{"formula": "Cr₃SnC", "sg": "Cmcm, orthorhombic", "xc": "r2SCAN", "E_form [eV atom⁻¹]": 0.10}
{"formula": "Zr3O5(O2)", "sg": "P21/c", "xc": "r2SCAN+rVV10", "E_form [eV atom⁻¹]": -3.31}
{"formula": "BiPtS₃", "sg": "P3, trigonal", "xc": "r2SCAN+rVV10", "E_form [eV atom⁻¹]": -0.40}
{"formula": "NaV₃O₆", "sg": "P6₃/m, hexagonal", "xc": "r2SCAN", "E_form [eV atom⁻¹]": -2.57}
{"formula": "Ba₂GaSbO₆", "sg": "Fm3̄m, cubic", "xc": "r2SCAN", "E_form [eV atom⁻¹]": -2.42}
{"formula": "YMo₄N₅", "sg": "P2/c, monoclinic", "xc": "r2SCAN", "E_form [eV atom⁻¹]": -0.81}
{"formula": "Sr₃Nb₂CS₄", "sg": "P2/m, monoclinic", "xc": "r2SCAN", "E_form [eV atom⁻¹]": -1.79}
{"formula": "Zn5MnO5(OH)6F", "sg": "P3m1", "xc": "r2SCAN", "E_form [eV atom⁻¹]": -1.33}
{"formula": "YSc2Fe4Ni2Si6", "sg": "I4/mmm", "xc": "r2SCAN", "E_form [eV atom⁻¹]": -0.63}
{"formula": "AuTaO₄", "sg": "P2₁/m, monoclinic", "xc": "r2SCAN", "E_form [eV atom⁻¹]": -1.89}
{"formula": "monoclinic LaVO₄", "case": "spin polarization neglected", "xc": "r2SCANh", "E_form [eV atom⁻¹]": -3.30}
{"formula": "Nb₂SeO₆", "sg": "Imm2, orthorhombic", "xc": "r2SCAN+rVV10", "E_form [eV atom⁻¹]": -2.21}
{"formula": "YAl₃S₆", "sg": "Cc, monoclinic", "case": "spin polarization neglected", "xc": "r2SCAN+rVV10", "E_form [eV atom⁻¹]": -1.44}
{"formula": "IrZn4C3", "sg": "P-1", "xc": "r2SCAN", "E_form [eV atom⁻¹]": -0.06}
{"formula": "SrFe₅OsO₁₁", "sg": "P6₃mc, hexagonal", "xc": "r2SCAN+U", "E_form [eV atom⁻¹]": -1.81}
{"formula": "Cu₂CoScO₅", "sg": "P2₁, monoclinic", "xc": "r2SCAN+U", "E_form [eV atom⁻¹]": -1.74}
{"formula": "Ni₂Sc₅SbO₁₂", "sg": "I2₁2₁2₁, orthorhombic", "xc": "r2SCAN+U+rVV10", "E_form [eV atom⁻¹]": -2.98}
{"formula": "SrTa₃O₄", "sg": "C2/m, monoclinic", "xc": "r2SCAN", "E_form [eV atom⁻¹]": -2.51}
{"formula": "NO₂", "sg": "P1, triclinic", "xc": "rev-vdW-DF2", "E_form [eV atom⁻¹]": -0.21}
{"formula": "BeCN₂", "sg": "R3̄m, rhombohedral", "xc": "r2SCAN", "E_form [eV atom⁻¹]": -0.27}
{"formula": "TiRu₂P₃", "sg": "Pmn2₁, orthorhombic", "case": "spin polarization neglected", "xc": "r2SCAN+rVV10", "E_form [eV atom⁻¹]": -0.82}
{"formula": "Mn₃MoO₆", "sg": "Ia3̄, cubic", "xc": "r2SCAN+U", "E_form [eV atom⁻¹]": -2.02}
{"formula": "WSb2Se5", "sg": "P-1", "xc": "r2SCAN+rVV10", "E_form [eV atom⁻¹]": -0.37}
{"formula": "AlTiN", "sg": "R3̄m, rhombohedral", "xc": "r2SCAN", "E_form [eV atom⁻¹]": -1.26}